Task: estimate the PET-OMAD-S (machine-learned potential) result for Ag$_{2}$Cu$_{4}$Al in Imm2, #44.
Answer: volume per atom 13 Å3/atom

Task: estimate the DFT (LDA) result for Mg3Pd4Al in I4/mmm.
Answer: volume per atom 15 Å3/atom